First-principles data

Formula; System; Theory; Remark; Result
ZrO₂ in the monoclinic P21/c phase; epitaxially strained to the (011) plane of the polar phase at -1% biaxial strain, in its own lowest-energy orientation; HSE06 on r2SCAN+rVV10 geometries; not checked against measurements; energy above the polar Pca2_1 film -9.4 meV per formula unit
baddeleyite-type hafnia; pair made of substitutional N on the O site and substitutional S on the O site, charge 0, spin 1/2, on the O site with 4 Hf at a mean 2.20 Å and the O site with 3 Hf at a mean 2.08 Å, about C1 symmetry, nucleus: O with 4 Hf at 2.14 to 2.25 Å, 2.61 Å from the atom with the most spin; PBEsol on HSE06 geometries; this charge is never the stable one; "¹⁷O A_iso -6.57 MHz; anisotropic part b of the ¹⁷O hyperfine interaction (A∥ = a_iso + 2b) -4.23 MHz; ¹⁷O nuclear quadrupole coupling e²Qq/h -0.62 MHz; Voronoi spin population of the atom 0.027 electrons"
otherwise H-covered Si(001)-2×1; "reaction C3H7* → H* + C3H6(g) (β-hydride elimination; the group's β H atom goes to the Si atom that bore the alkyl) at the two atoms of one dimer (Si-C3H7 and Si-H), 2.36 nm² cell"; r2SCAN+rVV10; -; "saddle-point distance R(H···Si) of the bond formed in the reaction 1.59 Å; saddle-point distance R(C···H) of the bond broken in the reaction 1.99 Å; transition-state Si-C bond length, shorter of the two bonds broken 2.14 Å; transition-state Si-C bond length, longer of the two bonds broken 2.45 Å; lower bound on the imaginary frequency of the transition state 427 cm^-1"
the aqueous equilibrium [TaO(OH)4(H2O)]⁻ + C3H6O3 ⇌ [Ta(C3H4O3)(OH)4]⁻ + 2 H2O; ligand, in any protonation state: L-lactate; PBE0-D3(BJ)/SMD//B3LYP-D4 with 12 explicit outer waters; not checked against measurements, and ωB97M-V/SMD's mean absolute error on binding constants is 2.5 log units; logarithm of the equilibrium constant (log_10 K) at 25 °C 11.5
Ga-Zn-O in the amorphous phase (Ga:Zn at. ratio 1:1); "Ga atom (bonded to 4 O; 3.46 Å from the defect) at an O vacancy holding two H (charge +2; as one H on metal and a hydroxyl; the missing O was bonded to 2 Ga and 1 Zn; nearest metals Ga at 1.5 Å, Zn at 2.4 Å, Ga at 2.5 Å, Zn at 3.1 Å and Zn at 3.3 Å)"; HSE06 on r2SCAN geometries; "such values missed their lab check; a learned potential made the glass"; C_Q(⁷¹Ga) -13.7 MHz
hexagonal lanthana; pair made of substitutional Al on the La site and substitutional N on the O site, charge 0, spin 1/2, on the O site with 6 La at a mean 2.73 Å, about Cs symmetry, nucleus: O with 1 Al at 1.80 Å and 3 La at 2.55 to 2.66 Å, 3.2 Å from the atom with the most spin, mean of 2 alike; PBEsol on HSE06 geometries; this charge is never the stable one; "¹⁷O A_iso -3.68 MHz; anisotropic part b of the ¹⁷O hyperfine interaction (A∥ = a_iso + 2b) -3.98 MHz; ¹⁷O nuclear quadrupole coupling e²Qq/h -1.32 MHz; Voronoi spin population of the atom 0.026 electrons"
4H-silicon carbide; pair made of substitutional F on the C site and substitutional N on the C site, 4H polytype, charge -1, C1 symmetry, atom: the defect's F, with 2 Si as neighbours; r2SCAN meta-GGA; -; "Einstein wavenumber ν̃_E in the stiffest direction with the remaining atoms held fixed 633 cm^-1; middle principal Einstein frequency of the atom with the rest of the lattice held fixed 394 cm^-1; Einstein-oscillator wavenumber ν̃_E for one atom vibrating along its axis of smallest force constant in an otherwise rigid lattice 255 cm^-1"
amorphous phase of GeS₂; one HF molecule, transition-state structure in one cell's limiting constriction, whose centre lies 2.37 Å from the nearest atom of the undistorted network, shortest contact 2.02 Å from guest H to host S; r2SCAN+rVV10; a learned potential made the glass; "net Bader charge on the molecule -0.09 e; separation of the bonded atoms in the molecule 0.956 Å; maximum displacement magnitude among the glass matrix atoms 0.75 Å; ΔE_strain of the amorphous host 0.21 eV"